| Crystal | Symmetry | Case | Method | Remark | Formation enthalpy [eV per atom] |
|---|---|---|---|---|---|
| SnGe3Te4 | Amm2 | - | HSE06 | doubtful: it includes the strain energy of another functional's geometry | -0.01 |
| Co₃Pt₄Ni | I4/mmm, #139 | - | HSE06 | doubtful: it includes the strain energy of another functional's geometry | -0.43 |
| BeZnCuGaSe₄ | I4̄, #82 | - | PET-OMAD-S (machine-learned potential) | - | -0.59 |
| HfPtPdCu | I4̄m2, #119 | - | PET-MAD-S 1.6 (machine-learned potential) | - | -0.80 |
| LaZn₂GaGe | Imm2, #44 | - | PBEsol | - | -0.50 |
| Y4Zn3Ga | R-3m | - | LDA | doubtful: it includes the strain energy of another functional's geometry | -0.44 |
| AgAu₅Cu | Imm2, #44 | - | PBEsol | - | -0.02 |
| V₃InO₆ | R3, #146 | - | PBEsol | - | -2.11 |
| TiNb₂C₂ | C2/c, #15 | - | r2SCAN | - | -0.75 |
| Pb₂HgF₆ | Immm, #71 | - | r2SCAN | - | -2.25 |
| MgGeF₄ | P1, #1 | free-standing 2D crystal, 1 layer | LDA | doubtful: it includes the strain energy of another functional's geometry | -2.80 |
| Ta₂W₆NbMo | Amm2, #38 | - | SOGGA | - | -0.07 |
| ordered In₀.₈Al₀.₂N | I4̄m2, #119 | - | r2SCAN | - | -0.35 |
| CuPd₄O₈ | R3m, #160 | - | LDA | doubtful: it includes the strain energy of another functional's geometry | -0.61 |
| BaMg₂AuSi | I4mm, #107 | - | r²SCAN+rVV10 | doubtful: it includes the strain energy of another functional's geometry | -0.54 |
| Rb₄K₂AsBi | P3m1, #156 | - | MACE-MPA-0 (machine-learned potential) | - | -0.29 |